* tetragonal Y₄Pd₄AlBi in No. 83, +1.5% uniaxial strain along [100]: PBE (remark: doubtful) E(ε) − E(0) 1.309 meV atom⁻¹